First-principles data

We ran HSE06//r2SCAN+rVV10 on α-quartz SiO2(10-10) with 7.6 vicinal silanols per nm², after replacing 5.3 OH per nm² by F (1.31 nm² cell) and found that its valence-band maximum (VBM) of the upper half-slab on the absolute vacuum scale is -9.66 eV and its E$_{LUMO}$ − E$_{vac}$ for the upper half of the slab is -1.62 eV.
When C on O's site near the interface of amorphous Al2O3 on β-Ga2O3(-201) (3.4 Å into the β-Ga2O3 from interface 1) is calculated with TASK (remark: one site in one model; shallow levels aren't counted; includes a wider rearrangement of the stack; a more oxidized form may be more stable; its depth differs with its charge), the lowest-formation-energy charge state, E$_{F}$ at VBM of β-Ga$_{2}$O$_{3}$ is 4 e and the favored defect charge state with the Fermi level at E$_{C}$ of β-Ga$_{2}$O$_{3}$ is -2 e.
We ran RPBE on r2SCAN+rVV10 geometries on one strontium atom on an unsupported 1T-ZrS$_{2}$ monolayer with two sulfur vacancies, one on each side, at the closest possible distance (remark: the same calculation in r2SCAN+rVV10 missed its lab check; includes a lasting relaxation of the sheet; the empty opening is metastable) and found that its E$_{sheet}$ + E$_{free}$ atom − E$_{sheet}$+atom at the most stable site is 3.14 eV, its energy at the penetration transition state, referenced to the free atom is -1.33 eV, its energy at the most stable site relative to an adatom on the pristine sheet is 0.22 eV and its ΔE$_{TS}$ for passing through the sheet (ref. adatom on pristine sheet) is 2.03 eV.
When the aqueous conversion of [Mg(C6H5O7)(OH)(H2O)2]²⁻ (octahedral, singlet, ligand bound by 1 alcohol OH and 2 carboxyl O, protonated at coordinated alcohol O) to [Mg(C6H5O7)(OH)(H2O)3]²⁻ (octahedral, singlet, ligand bound by 1 alcohol OH and 1 carboxyl O, protonated at coordinated alcohol O) (balanced by liquid water; ligand, in any protonation state: citrate) is calculated with ωB97M-V/SMD//B3LYP-D4 with no outer waters (remark: not checked against measurements), the Gibbs energy change under standard-state conditions at 25 °C is 25.9 kJ mol⁻¹.
We ran harmonic transition-state theory on RPBE//rev-vdW-DF2 on the reaction SiH2I2* → SiHI2* + H* on Si-terminated CoSi2(111) precovered with 2.7 Me-amd per nm² (1.49 nm² cell, Me-amd: N,N'-dimethylacetamidinate) (remark: the layer rearranges into a lower form than its reference; the layer rearranges into a higher form than its reference, and a lower one may exist; the layer has a lower arrangement that the search missed; the barrier may be too low, as DFT didn't follow the whole path) and found that its log10 k$_{b}$ (s⁻¹ per site, unit coverages) at 300 °C is 3.9.
When near-interface In_Si in an a-SiO$_{2}$/a-InGaZnO$_{4}$ stack (0.2 Å into the amorphous SiO2 from interface 1, at a site bonded to 4 O, Fermi level at the VBM of amorphous InGaZnO4, against tetragonal In and Si) is calculated with HISS (remark: one site in one model; a charge may be bound only by the small cell; a hybrid's energy for a metal is a doubtful reference; not checked against measurements), the defect formation energy in charge state +1 is 6.17 eV.
When an N atom (in C4H10NSi; bonded to 2 C and Si) of reacted SiH3(NEt2) (split into C4H10NSi (on Rh) and 3 × H (on Rh)) on Rh(111) (clean surface) (coverage 1.01 per nm²) is calculated with r2SCAN ΔSCF on r2SCAN+rVV10 geometries (remark: its lab check passed, but had no case like this; other products may be lower), the N 1s core-level binding energy (CLBE, Fermi-level reference, aligned to one measured peak) is 398.06 eV.
We ran HISS on a nitrogen dangling bond with two Si neighbours and one Al neighbour plus an added F atom, near the interface of Si$_{3}$N$_{4}$ grown on the polar faces of Al$_{0.25}$Ga$_{0.75}$N (1.1 Å into the amorphous Si3N4 from interface 1, the metal face, (0001), of Al0.25Ga0.75N against Si3N4) (remark: one site in one model; a lower structure may be missing; the passivant doesn't stay bonded at the defect; the defect moves or rebonds away from this site; the same calculation in HSE06 missed its lab check) and found that its defect transition level (-1/-2) above E$_{V}$ of Al$_{0.25}$Ga$_{0.75}$N is 2.40 eV.
We ran r2SCAN with HSE06 band edges on P on Al's site in InAl3As4 (space group P-43m) (an ordered alloy) (remark: such peaks were too low in GaN) and found that its photoluminescence peak energy for radiative recombination of a valence-band hole with the defect in charge state 0 is 0.97 eV.
When an arsenic-on-nitrogen substitution in AlN (net spin 2 μB at charge +2 and 1 μB at charge +1) is calculated with HSE (remark: the spin is unsure; such barriers missed their lab check, and real ones can be far lower), the ΔE$_{b}$ for hole capture, q = +1 (classical, from potential energy curves along the configuration coordinate) is 0.00 eV and the hole capture barrier from Marcus theory (initial charge state +1) is 0.00 eV.
We ran RPBE//rev-vdW-DF2 on the reaction ScCp2Cl(g) + 8/3 SiH3Cl(g) → ScSi(s) + 1/6 SiCl4(g) + 2 CpH(g) + 3/2 SiCl2(g) + 3 H2(g) (remark: this method missed its lab check, putting depositions too far uphill) and found that its ZPE-uncorrected reaction energy (electronic energies only) is 3.47 eV, its free energy of reaction, ΔG$_{r}$, at 200 °C and a partial pressure of 1 bar for each gas is 1.54 eV, its free energy of reaction, ΔG$_{r}$, at 300 °C and a partial pressure of 1 bar for each gas is 1.16 eV and its free energy of reaction, ΔG$_{r}$, at 400 °C and a partial pressure of 1 bar for each gas is 0.78 eV.
When a bilayer of GaSe-type GaInS2 (S-In-Ga-S from the bottom) on ZrS2 sliding from AbC AccA to AbC BaaB stacking (sites lettered from the bottom, anions in capitals, strained to a common lattice) is calculated with rev-vdW-DF2 (remark: not checked against measurements), the lattice parameter is 3.695 Å, the change in the vacuum-to-vacuum electric potential difference, top minus bottom is -39.6 mV, the 2D ferroelectric polarization (half the magnitude of the out-of-plane dipole change per area on switching) is 0.175 pC/m and the maximum interlayer shear stress for sliding out of AbC AccA stacking is 348 MPa.
We ran HSE06 on r2SCAN geometries on a Zn atom (neighbours O at 1.90 and 1.96 Å; H at 1.55 Å; nearest metal Zn at 2.98 Å; 1.55 Å from the defect) at an O vacancy holding two H (charge 0; as two H on metals; the missing O was bonded to 3 In and 1 Ga; nearest metals Ga at 1.9 Å, In at 2.3 Å, In at 2.4 Å, In at 2.8 Å and Zn at 3.3 Å) in amorphous InGaZnO4 of low density (5.53 g/cm³) (remark: such values missed their lab check; a learned potential made the glass; includes a lasting rearrangement of the glass) and found that its ⁶⁷Zn quadrupole coupling constant (C_Q) is 47.6 MHz and its electric-field-gradient (EFG) asymmetry η is 0.80.
When Si dangling bond back-bonded to two Si and one O near the HfO$_{2}$/Si(001) interface (0.6 Å into the Si from interface 2, the lower (001) face of Si against HfO2, total charge 0, reaction: among the atoms of Si• + HF, a step that breaks Hf-F and O-Hf and forms Si-F) is calculated with HSE (remark: one path at one site in one model; a more direct path may be much lower; the reactants have a lower arrangement; not checked against measurements), the forward energy barrier is 0.49 eV.
We ran HSE06 ΔSCF on r2SCAN+rVV10 geometries on a surface Si atom (bonded to 3 C, and to O of the adsorbate; level with the adsorbate-free surface's top heavy atom) beside intact adsorbed acetic acid on bare 4H-SiC(11-20) (coverage 0.93 per nm²) (remark: at best metastable, as a reacted form is lower) and found that its BE(Si 2p3/2) relative to E$_{vac}$ of the surface prior to adsorption (single-line experimental calibration) is 105.55 eV and its ΔE$_{B}$(Si 2p3/2) relative to the substrate line is -0.01 eV.
We ran ωB97M-V//ωB97X-D3(BJ) on the gas-phase protolysis HfCl2F2 + HF → HfClF3 + HCl and found that its Eckart-barrier tunneling enhancement factor at the highest saddle point at 100 °C is 1, its Eckart-barrier tunneling enhancement factor at the highest saddle point at 200 °C is 1, its Eckart-barrier tunneling enhancement factor at the highest saddle point at 300 °C is 1 and its Eckart-barrier tunneling enhancement factor at the highest saddle point at 400 °C is 1.
We ran HSE06 on r2SCAN geometries on a Ga atom (bonded to 4 O; 3.96 Å from the defect) at interstitial H (charge -1; as H on metal; nearest metals Zn at 1.6 Å, Ga at 1.7 Å, Ga at 3.2 Å, Ga at 3.5 Å and Zn at 3.6 Å) in amorphous In-Ga-Zn oxide (In:Ga:Zn = 2:3:1) (remark: such values missed their lab check; a learned potential made the glass; usually not the lowest form at this charge) and found that its ⁷¹Ga NMR quadrupolar coupling parameter C_Q is -16.7 MHz.
When the ligand transfer F* + TiCl4 → Cl* + TiFCl3, which hands Cl to a top Y atom (originally bonded to 8 F) on YF$_{3}$ (010) surface (1.66 nm² cell) is calculated with RPBE//r2SCAN+rVV10 (remark: not checked against measurements), the energy of the lowest-energy bound state located relative to the separated reactants is 0.25 eV and the reaction energy from the deepest bound state found to the separated products is -0.19 eV.
We ran r2SCAN+rVV10 on the surface of amorphous HfO$_{2}$, initially clean, with HCl adsorbed at an areal density of 10.0 nm⁻² (1.20 nm² cell) (remark: a rebuilt layer, which a real surface needn't reach; one patch of a glass that a learned potential made) and found that its initial mean Bader charge on lifted surface Hf with 3 bonds to added Cl is 2.66 e, its mean Bader charge on the modified surface, lifted Hf bonded to 3 added Cl is 2.60 e, its average length of the intact Hf–O back bonds before surface modification (lifted surface Hf bonded to 3 added Cl) is 2.084 Å and its d$_{avg}$ of uncleaved hafnium–oxygen back bonds once the surface is modified (lifted surface Hf carrying 3 added Cl) is 2.075 Å.
We ran ωB97M-V with measured sublimation enthalpies on the reaction MoOCl4(g) + 3 HCOOH(g) → Mo(s) + 3 CO2(g) + 4 HCl(g) + H2O(g) (remark: this method missed its lab check) and found that its reaction enthalpy ΔH at T = 298 K is -1.50 eV.
When the complex formed by a boron-on-silicon substitution and a phosphorus-on-silicon substitution in Si$_{2}$N$_{2}$O (space group Cmc2$_{1}$) (charge -1, spin 1/2, about C1 symmetry, nucleus: N with 1 P at 1.73 Å and 2 Si at 1.73 to 1.74 Å, 1.73 Å from the atom with the most spin) is calculated with PBEsol on HSE06 geometries (remark: this charge is never the stable one), the ¹⁴N isotropic hyperfine coupling constant is 47.8 MHz, the dipolar hyperfine coupling T of ¹⁴N (A∥ = A$_{iso}$ + 2T) is 2.59 MHz, the ¹⁴N NQCC is -2.67 MHz and the site spin magnetisation (Voronoi-cell integration) is 0.073 electrons.
We ran HSE06 + one-dimensional multiphonon theory on a bismuth-on-lanthanum substitution in hexagonal La$_{2}$O$_{3}$ (space group P$\bar{3}$m1) (net spin 0 μB at charge +2 and 1 μB at charge +1) (remark: one charge is never the lowest (negative U); one vibration describes it poorly; the host also self-traps holes; such values missed their lab check badly, and real capture can be far faster) and found that its direct multiphonon hole capture cross-section at 300 K, charge state +1 is 1.8e-16 cm², its direct multiphonon hole capture cross-section at 150 K, charge state +1 is 5.6e-17 cm², its direct multiphonon hole capture cross-section at 450 K, charge state +1 is 2.6e-16 cm², its nonradiative hole capture coefficient at 300 K, direct multiphonon emission, for a centre initially in charge state +1 is 1.4e-09 cm³/s and its E$_{a}$ of the hole-capture cross-section σ$_{p}$(T) around 300 K (initial charge state q = +1) is 0.03 eV.
When the reactant complex of the gas-phase protolysis Al(CH3CH(CH3)O)(CH3)2 + CH3OH → Al(CH3CH(CH3)O)(CH3O)(CH3) + CH4 (singlet) is calculated with ωB97M-V//ωB97X-D3(BJ) (remark: not checked against measurements), the relative enthalpy at 298 K (vs. separated reactants) is -83.6 kJ mol⁻¹.
We ran RPBE//rev-vdW-DF2 on the dissociation SiH$_{2}$Cl$_{2}$* → SiHCl$_{2}$* + H* on the mixed Ru/Si-terminated RuSi(110) surface (CsCl structure) precovered with 6.2 CO per nm² (0.97 nm² cell) (remark: the reactant is unbound in this method, so this means little) and found that its intrinsic activation energy of the surface step, from the adsorbed reactant is 0.68 eV.
We ran r²SCAN on dissolved Mn in W2C (space group P-31m) (rich limits set by the pure elements or spontaneous vacancies, ignoring other compounds) (remark: this method missed its lab check; this route is in doubt) and found that its activation energy for W-vacancy-mediated diffusion at equilibrium under W-rich conditions, referenced to the most stable site is 4.11 eV and its C-rich equilibrium activation enthalpy of diffusion via V_W, with its most stable site as the zero of energy is 4.07 eV.
When interstitial C in ZrSi2 (space group Cmcm) (most stable site, C taken from CH4 with release of H2) is calculated with RPBE on rescaled r2SCAN geometries (remark: not checked against measurements), the solution energy E$_{sol}$ excluding zero-point energy is 4.01 eV and the impurity solution energy after r2SCAN zero-point correction is 3.48 eV.
When Bi on Si's site in TiSi2 (space group Cmcm) (the lowest of the inequivalent sites) is calculated with r²SCAN, the q$_{Bader}$(Bi) is -0.39 e, the local magnetic moment on Bi is 0 μ_B, the defect relaxation volume is 16.6 Å^3, the closest Bi-Si contact is 2.69 Å and the closest Bi-Ti contact is 2.75 Å.
We ran r²SCAN on H trapped at a vacancy of W in WSi2 (space group I4/mmm) (H next to 1 Si) (remark: not checked against measurements) and found that its binding energy of interstitial hydrogen to the vacancy excluding ZPE (positive for attraction) is 0.77 eV and its binding energy E$_{b}$ between the vacancy and the H interstitial (zero-point vibrations included, positive if binding is favourable) is 0.80 eV.
When Zn on Ga's site at the Ga core of the 30° Shockley partial in GaP (space group F-43m) (Burgers vector 1/6⟨112⟩, line along ⟨110⟩, glide plane (111), core structure: glide set, with its core atoms paired along the line, one defect per 15.4 Å of line) is calculated with HSE06 on r2SCAN geometries (remark: the same calculation in r2SCAN missed its lab check in Si; includes the potential of a charged line, which depends on the cell), the binding energy to the dislocation (positive = attractive) at a Fermi level 0.71 eV above the VBM is 1.00 eV and the binding energy to the dislocation (positive = attractive) at a Fermi level 1.96 eV above the VBM is 0.00 eV.
When the reaction ZrCp2Cl2* + AlI2* → ZrCp2Cl* + AlClI2* on Al-terminated D023-ZrAl3(110) is calculated with harmonic transition-state theory on r2SCAN+rVV10//rev-vdW-DF2 (remark: the same calculation in rev-vdW-DF2 missed its lab check on barriers; a lower minimum lies just before the saddle), the log10 of the forward reaction rate per site in s⁻¹ at unit coverages and 200 °C is 12.8, the log10 of the forward reaction rate per site in s⁻¹ at unit coverages and 300 °C is 12.7 and the log10 of the forward reaction rate per site in s⁻¹ at unit coverages and 400 °C is 12.5.
When an O atom (bonded to 1 Ga and 2 Zn; 3.15 Å from the defect) at an O vacancy holding two H (charge 0; as two H on metals; the missing O was bonded to 1 Ga and 2 Zn; nearest metals Ga at 1.8 Å, Zn at 2.0 Å, Zn at 2.1 Å, Zn at 2.8 Å and Zn at 3.7 Å) in amorphous GaZnO_x (Ga/Zn = 1/1) is calculated with r²SCAN (remark: not checked against measurements; a learned potential made the glass; with the core hole its sign may differ), the initial-state chemical shift of the O 1s binding energy from its mean in the defect-free film is -0.61 eV and the initial-state ΔBE(O 1s) vs. the same atom without the defect is 0.34 eV.
When a Zn atom (bonded to 5 O; to 4 O without the defect; 2.73 Å from the defect) at interstitial H (charge -1; as a hydroxyl; nearest metals Zn at 2.4 Å, Zn at 2.6 Å, Zn at 2.7 Å, Zn at 2.7 Å and Zn at 2.7 Å) in amorphous GaZnO_x (Ga/Zn = 1/5) is calculated with LAK on r2SCAN geometries (remark: such values missed their lab check; a learned potential made the glass; metals trap two of the electrons, and in HSE06 such forms are almost never as stable as charge +1; includes a lasting rearrangement of the glass), the ⁶⁷Zn quadrupole coupling constant (C_Q) is -11.2 MHz.